When trigonal Re$_{3}$MoSe$_{2}$Te$_{6}$ in No. 156 is calculated with LDA+SOC, the near-Fermi-level density of states (DOS, window half-width ≈ 0.4 eV) is 0.653 states/eV per atom, the largest atomic spin magnetic moment is 0.053 Bohr magnetons and the magnitude of the largest atomic orbital magnetic moment is 0.016 Bohr magnetons.
We ran r2SCAN+rVV10 on orthorhombic IrCo in No. 70 and found that its net magnetic moment μ is 0.91 μB per atom.